{"compound": "ScLaCS", "space_group": "R3m", "method": "DFT-HSE06", "computed minimum vertical band gap [eV]": 1.095, "m_h* (harmonic average over directions) [m_0]": 0.439}
{"compound": "InSnRbBr4Cl2", "space_group": "C2", "system": "-1.6% biaxial strain parallel to (001)", "method": "DFT-HSE06", "computed minimum vertical band gap [eV]": 3.346}